Calculations on TiSnSSe3 [Cm] with optB86b-vdW yield an average DOS within approximately ±0.2 eV of the Fermi level of 0.276 states/eV per atom.
With revPBE, we obtain for the (010) surface of Mn2CoNiP2 [P21/m] (3.4 Å film) an average DOS within approximately ±0.2 eV of the Fermi level of 0.658 states/eV per atom, a spin polarization near the Fermi level of -20.20 % and a largest local spin magnetic moment μ_spin of 3.183 μ_B.
With DFT (PBEsol), we obtain for the (11-20) surface of LiVO2 [R-3m] (5.5 Å film) an average DOS within approximately ±0.2 eV of the Fermi level of 0.100 states/eV per atom.
Calculations on C54-TiSi2 (100) (film 4.8 angstroms in thickness) with DFT (PBEsol) yield an average DOS within approximately ±0.2 eV of the Fermi level of 0.626 states/eV per atom.
Calculations on the (010) surface of VMoGe4 [P21/m] (3.4 Å film) with r2SCAN meta-GGA yield an average DOS within approximately ±0.2 eV of the Fermi level of 1.061 states/eV per atom.
With r2SCAN meta-GGA, we obtain for a (100)-oriented film of Ti2BC (~9 Å thick, indexed on the ordered crystal's axes, outermost Ti replaced by Hf) an average DOS within approximately ±0.2 eV of the Fermi level of 0.361 states/eV per atom.
Calculations on CoFe [Cmmm] with DFT-LDA yield an average DOS within approximately ±0.2 eV of the Fermi level of 1.114 states/eV per atom, an average Fermi velocity of 3.077 10⁵ m/s, a spin polarization near the Fermi level of -54.54 % and a largest local spin magnetic moment μ_spin of 2.424 μ_B. In the lab, CoFe (Pm-3m) shows an ordered moment of 2.9 μB (for Fe, ordered alloy, neutron diffraction and magnetometer).
Calculations on Ta4WTiC6 (010) [C2/m] (film 14.1 angstroms in thickness) with r2SCAN+rVV10 yield an average DOS within approximately ±0.2 eV of the Fermi level of 0.354 states/eV per atom.
With DFT (PBE), we obtain for the (100) surface of NbPSe [Immm] (3.4 Å film) an average DOS within approximately ±0.2 eV of the Fermi level of 0.829 states/eV per atom.
Calculations on WMo2 (100) [Fmmm] (film 6.3 angstroms in thickness) with r2SCAN meta-GGA yield an average DOS within approximately ±0.2 eV of the Fermi level of 1.119 states/eV per atom.
With DFT (PBEsol), we obtain for Ru3Al (010) [Immm] (film 8.6 angstroms in thickness) an average DOS within approximately ±0.2 eV of the Fermi level of 1.085 states/eV per atom.
Calculations on a (001)-oriented film of HfTa2Si6 (t_film ≈ 13 Å, surface ∥ parent {0001}_hex, V replacing the outermost Si) with DFT (PBE) (remark: doubtful) yield an average DOS within approximately ±0.2 eV of the Fermi level of 0.873 states/eV per atom.
Calculations on CuSnO2 (100) [P4/nmm] (film 7.6 angstroms in thickness) with DFT (PBE) yield an average DOS within approximately ±0.2 eV of the Fermi level of 0.362 states/eV per atom.
Calculations on L10 CoNi (110) (film 8.6 angstroms in thickness) with DFT-LDA yield an average DOS within approximately ±0.2 eV of the Fermi level of 1.397 states/eV per atom, a spin polarization near the Fermi level of -77.65 % and a largest local spin magnetic moment μ_spin of 1.812 μ_B.
With r2SCAN meta-GGA, we obtain for ordered TiSi0.5Ge0.5 [P-6m2] (remark: doubtful) an average DOS within approximately ±0.2 eV of the Fermi level of 0.355 states/eV per atom.
Calculations on the (010) surface of TiNbO4 [Pnc2] (7.0 Å film) with DFT (PBEsol) yield an average DOS within approximately ±0.2 eV of the Fermi level of 0.427 states/eV per atom and a largest local spin magnetic moment μ_spin of 0.005 μ_B.